r2SCAN gives NbVW4Mo2 (P-4m2, no. 115) an electrons per atom (filled shells, Nb 4d) of 4.2, a band centre from the Fermi level (filled shells, Nb 4d) of -2.55 eV, an electrons per atom (filled shells, V 3d) of 3.8, a band centre from the Fermi level (filled shells, V 3d) of -1.76 eV, an electrons per atom (filled shells, W 5d) of 4.9 and a band centre from the Fermi level (filled shells, W 5d) of -2.65 eV.
HSE06 gives Li3Fe(BO3)2 (P-1, no. 2) a calculated least direct gap of 4.18 eV.
HSE06 predicts that KLi2AcBi2 (P-3m1, no. 164) has a calculated least direct gap of 1.39 eV, a calculated band gap with spin-orbit coupling of 0.43 eV and a calculated least direct gap with spin-orbit coupling of 0.76 eV.
r2SCAN+U gives Fe2SiO4 (R-3, no. 148) an elastic constant (C15) of -3.2 GPa.